First-principles data

SZO (SrZrO$_{3}$) in No. 167; r2SCAN meta-GGA; formation energy from the elements: -3.64 eV per atom; vs measured: SrZrO3 (Pnma): formation enthalpy = -1767.3 kJ/mol (298 K)